Computed values

| formula | case | theory | remark | log10 of the backward rate constant in s⁻¹ (300 °C, per site at unit coverages) |
|---|---|---|---|---|
| Me-amd* + SiH3* formation from SiH3N(C(CH3)(NCH3))(CH3)* on a (0001)-oriented Co surface | Me-amd: N,N'-dimethylacetamidinate | harmonic transition-state theory on optB88-vdW//rev-vdW-DF2 | the same calculation in rev-vdW-DF2 missed its lab check on barriers; it probably has a faster way to split; only an estimate, as no saddle converged; a reactant or product has no intact minimum | -5.3 |